Computed values

compound & symmetry & system & method & remark & result \\
\hline
a shorted capacitor of polar (Pca21) Hf0.5Zr0.5O2 (111) between Ir(111) electrodes & - & 6 cation planes thick, ordered alloy, fcc Ir strained to fit the film, abrupt single-domain model, polarization counted from cubic fluorite, with 1/2 F added for each outermost cation at its top interface, polarized away from the top interface & PBEsol with a finer k-mesh on r2SCAN+rVV10 geometries & not checked against measurements; includes any change in the interface's reconstruction & energy change from the stoichiometric interface (relative to F2 at 0 K, uncorrected) -2.38 eV per F added \\
wurtzite beryllium oxide & - & boron–hydrogen complex (B_Be–H_i), charge state -2 & DFT-r2SCAN & - & 2-atom average of the O net atomic charge (Bader) at 1.8 Å from the defect center -1.69 e; Bader charge of one Be atom 2.0 Å from the defect center 1.67 e; Bader charge of one O atom 2.1 Å from the defect center -1.69 e; Bader charge of one O atom 2.3 Å from the defect center -1.68 e; Bader charge of one Be atom 2.4 Å from the defect center 1.71 e; Bader charge of one Be atom 2.5 Å from the defect center 1.72 e \\
a-In-Ga-O (cation ratio In:Ga = 2:1) & - & O atom (bonded to 2 In and 2 Ga; 2.88 Å from the defect) at an O vacancy holding one H (charge +1; as H on metal; the missing O was bonded to 2 In and 2 Ga; nearest metals In at 1.9 Å, Ga at 2.0 Å, In at 2.1 Å, Ga at 2.9 Å and Ga at 3.6 Å) & LAK on r2SCAN geometries & such values missed their lab check; a learned potential made the glass; includes a lasting rearrangement of the glass; the sign means little, as η is near 1 & ¹⁷O NMR quadrupolar coupling parameter C_Q -1.50 MHz \\
a-In-Ga-O (cation ratio In:Ga = 1:5) & - & O atom (bonded to 3 Ga; 3.65 Å from the defect) at an O vacancy holding one H (charge -1; as H on metal; the missing O was bonded to 3 Ga; nearest metals Ga at 1.7 Å, Ga at 1.8 Å, Ga at 2.2 Å, In at 3.2 Å and Ga at 3.4 Å) & DFT-r2SCAN & such values missed their lab check; a learned potential made the glass; metals trap two of the electrons, and in HSE06 such forms are almost never as stable as charge +1 & ¹⁷O NMR quadrupolar coupling parameter C_Q 5.02 MHz; quadrupole asymmetry parameter η 0.66 \\
Ti substituting for Mo at the coincidence interface of tetragonal MoSi2(110) with Ti-terminated TiN(111) & - & one solute atom per 0.71 nm², matched at 4:9 surface cells, rotated by 0.1°, TiN strained by 0.9% and 0.6% & RPBE & the same calculation in r2SCAN missed its lab check; an idealized interface, with no sites tried inside the TiN; the conductor would break within itself first & Rice-Wang strengthening energy per solute atom (positive = strengthening, negative = embrittling), solute remaining on the MoSi2 surface -0.64 eV \\
rutile MgF2 & P42/mnm & Nb on Mg's site & DFT-HSE06 & - & distance between Nb and its nearest neighbor F in the 0 charge state 2.15 Å; off-centre displacement of the Nb atom at charge 0 0.01 Å \\
a 4-atom Mn cluster on bare β-Mo2N(001) & - & lowest form found, unreacted with the surface & RPBE & the same calculation in r2SCAN+rVV10 missed its lab check & energy per atom to break the cluster up completely into isolated adatoms on the surface 0.32 eV; per-atom atomization energy of the supported cluster, to free atoms and the bare surface 2.59 eV; energy cost of dividing into two surface-bound clusters with 2 and 2 atoms 0.92 eV \\
gaseous NbPhF4 & - & name: tetrafluoro(phenyl)niobium & binary-encounter-Bethe (BEB) theory on G0W0 levels//ωB97X-D3(BJ) & not checked against measurements & total ionization cross section at an incident electron energy of 70 eV 21.4 Å²; total ionization cross section at an incident electron energy of 100 eV 21.6 Å²; total ionization cross section at an incident electron energy of 200 eV 18.3 Å²; total ionization cross section at an incident electron energy of 500 eV 11.3 Å²; total ionization cross section at an incident electron energy of 1000 eV 7.03 Å² \\
Ge(110) covered by 1 ML H (one per top Ge atom) & - & etch step (*Ge)(*GeH)GeCl2 + Cl(g) → (*GeH)GeCl3 + *Ge• (Cl• breaking the Ge-Ge back bond; once the site has reacted with 1 HCl), simulation cell with a 1.36 nm² cross-section parallel to the surface & r2SCAN+rVV10 & not checked against measurements; without the halogen atom's spin-orbit coupling & energy change from the separated reactants to the product -2.69 eV \\
S vacancy with 2 H atoms added near the interface between amorphous Al2O3 and monolayer MoS2 & - & 1.5 Å from interface 1, on the MoS2 monolayer side & r2SCAN+rVV10 & one site in one model; not checked against measurements & binding energy (positive if bound) relative to 2 separate atoms of interstitial H 1.0 Å into the amorphous Al2O3 (Fermi level at the VBM of monolayer MoS2) -0.65 eV; binding energy (positive if bound) relative to 2 separate atoms of interstitial H 1.0 Å into the amorphous Al2O3 (Fermi level at mid-gap of monolayer MoS2) -0.32 eV \\
reaction Co(acac)2(g) + 9/5 SiH4(g) → Co(s) + 9/5 SiH3OC(CH3)(CHC(CH3)(O))(g) + 1/5 CO2(g) + 4/5 CH4(g) & - & acac: acetylacetonate & RPBE//rev-vdW-DF2 & this method missed its lab check, putting depositions too far uphill & reaction energy (electronic) -1.48 eV; ΔG_rxn (200 °C, each gas at 1 bar) -1.51 eV; ΔG_rxn (300 °C, each gas at 1 bar) -1.54 eV; ΔG_rxn (400 °C, each gas at 1 bar) -1.58 eV \\
reaction Si2H6* → 2 SiH3* on Ni/Si-terminated NiSi(111) precovered with 1.3 iPr-amd per nm² & - & 1.54 nm² cell, iPr-amd: N,N'-diisopropylacetamidinate & optB88-vdW//rev-vdW-DF2 & the same calculation in rev-vdW-DF2 missed its lab check on clean surfaces' barriers; an adsorbed state may be short-lived & activation energy from the adsorbed reactant 0.86 eV \\
interstitial H at the Σ5 (310)[001] symmetric tilt grain boundary in θ-CuAl2 & - & solute concentration per unit boundary area: 1.1 nm⁻² & DFT-r2SCAN & may include another fault beside the boundary; the solute's site lies off the boundary plane & nearest-neighbor H-Al distance (shortest) 1.71 Å; Bader-analysis charge state of the hydrogen solute (negative = electrons gained) -0.90 e; dilation normal to the GB plane relative to the clean GB 0.04 Å \\
oxygen vacancy near the Al2O3/Si(001) interface & - & interface 2: lower (001) Si face in contact with Al2O3, site 0.5 Å inside a-Al2O3, coordinated by 1 Al + 1 Si & DFT-r2SCAN & one site in one model; a metastable level in HSE06; includes a wider rearrangement of the stack; not converged with the cell's size; a lower structure may be missing; the same calculation in HSE06 missed its lab check & energy of the +2/+1 charge transition level above the valence-band maximum of silicon 0.19 eV \\
a-Ga-Zn-O (cation ratio Ga:Zn = 1:2) & - & O atom (bonded to 1 Ga and 2 Zn; 2.96 Å from the defect) at an O vacancy (charge 0; the missing O was bonded to 1 Ga and 3 Zn; nearest metals Zn at 1.7 Å, Zn at 1.8 Å, Zn at 1.9 Å, Ga at 3.0 Å and Zn at 3.2 Å) & HSE06 on r2SCAN geometries & such values missed their lab check; a learned potential made the glass; includes a lasting rearrangement of the glass & ¹⁷O NMR quadrupolar coupling parameter C_Q 5.23 MHz \\
gaseous In(SiH3)3 & - & name: tris(silyl)indium & binary-encounter-Bethe (BEB) theory on G0W0 levels//ωB97X-D3(BJ) & not checked against measurements & incident electron energy at maximum ionization cross section 58 eV \\
reaction SiH2I2* → SiH2I* + I* on Si-terminated TaSi2(10-12) precovered with 3.9 N(CH3)2 per nm² & - & 1.53 nm² of surface per periodic cell & optB88-vdW//rev-vdW-DF2 & the same calculation in rev-vdW-DF2 missed its lab check on clean surfaces' barriers; the layer rearranges into a higher form than its reference, and a lower one may exist; only an estimate, as no saddle converged; it binds differently on the clean surface & TS energy shift, covered minus clean surface, gas-referenced 1.19 eV \\
gaseous MgCp(vinyl) & - & name: (cyclopentadienyl)(vinyl)magnesium & ωB97M-V//ωB97X-D3(BJ) & - & E(cation//cation) − E(cation//neutral) -0.61 eV \\
cubic InP (indium phosphide) & F-43m, cubic & Be substituting for In at the P core of the Lomer edge dislocation, Burgers vector 1/2⟨110⟩, line along ⟨110⟩, glide plane (001), core structure: 5/7 ring, one defect per 16.7 Å of line & HSE06 on r2SCAN geometries & the same calculation in r2SCAN missed its lab check in Si; includes the potential of a charged line, which depends on the cell; the crystal between the cell's cores is strongly sheared & segregation energy to the dislocation with EF at VBM + 0.44 eV, sign chosen so that positive means attraction 0.94 eV; segregation energy to the dislocation with EF at VBM + 0.91 eV, sign chosen so that positive means attraction 0.94 eV \\
amorphous indium gallium zinc oxide with an atomic ratio of In:Ga:Zn = 5:1:6 & - & O atom (bonded to 4 Zn; 3.17 Å from the defect) at an O vacancy holding one H (charge -1; as H on metal; the missing O was bonded to 2 In and 2 Zn; nearest metals Zn at 1.8 Å, In at 1.9 Å, In at 1.9 Å, Zn at 2.5 Å and Zn at 3.1 Å) & DFT-r2SCAN & such values missed their lab check; a learned potential made the glass; the structure isn't a minimum in HSE06; metals trap two of the electrons, and in HSE06 such forms are almost never as stable as charge +1 & ¹⁷O NMR quadrupolar coupling parameter C_Q -1.95 MHz; quadrupole asymmetry parameter η 0.41 \\
aminated monoclinic-phase HfO2(001) surface with 3.8 nm⁻² bridging NH2 plus 3.8 nm⁻² bridging OH & - & band of the O-H stretch of hydrogen-bonded OH bonded to two Hf (one mode per cell) at the reacting site before the step N-H* + SiMe3(NMe2) → N-SiMe3* + HNMe2, cell covering 1.1 square nanometres & rev-vdW-DF2 & - & ⟨d⟩ of the stretching bonds 1.011 Å \\
hydrolytic cleavage of the tungsten–oxygen bond of the WO3 model compound WO2(OH)-OWO2OH by H3O⁺ in aqueous acid & - & hydrolytic pathway, 1 M etchant, 3 added explicit waters & ωB97M-V/SMD//B3LYP-D4 & this method missed its lab check; the change with temperature is unreliable; the metal has fewer neighbors than in many solids, so may react far more easily than its film; the metal may hold too few waters; ωB97M-V's barriers on metals are below measured ones; forms with a further bridge, which can be much lower, were left out & overall free-energy barrier ΔG‡ (80 °C, largest climb from the reactants or any earlier minimum) 43.7 kJ mol⁻¹; log10(k_Eyring/s⁻¹) per bond at 80 °C with 1 mol/L etchant 6.4; overall free-energy barrier ΔG‡ (160 °C, largest climb from the reactants or any earlier minimum) 54.2 kJ mol⁻¹; log10(k_Eyring/s⁻¹) per bond at 160 °C with 1 mol/L etchant 6.4 \\
H/Si(100)-(2×1) (1 H per dimer atom) + HF (2.5 nm⁻²) & - & recoil ejection of F from the surface, kick along the outward normal to the F atom, which has 1 F-Si bond to the surface and is outermost, 1.18 nm² cell at 0 K, one trajectory after a recoil of 5.077 eV, the departing fragment being the kicked atoms with any ligands that hung on them, less any that have broken away & r2SCAN molecular dynamics & may be off, as the trajectory didn't conserve energy well & fragment rise at 7.81 fs 0.53 Å; fragment rise at 16.73 fs 1.01 Å; fragment rise at 51.23 fs 1.52 Å; fragment rise at 67.73 fs 2.00 Å; fragment rise at 148.73 fs 2.51 Å; fragment rise at 282.23 fs 3.01 Å \\
gas-phase reaction ReF6 + HCOOH → Re(HCOO)F5 + HF & - & - & transition-state theory with Eckart tunneling on ωB97M-V//ωB97X-D3(BJ) & this method missed its lab check on rates; strong spin-orbit coupling is left out & log10 of the bimolecular rate constant in cm³/(molecule·s) at 100 °C (high-pressure limit) -21.1; log10 of the bimolecular rate constant in cm³/(molecule·s) at 200 °C (high-pressure limit) -19.8; log10 of the bimolecular rate constant in cm³/(molecule·s) at 300 °C (high-pressure limit) -18.9; log10 of the bimolecular rate constant in cm³/(molecule·s) at 400 °C (high-pressure limit) -18.3 \\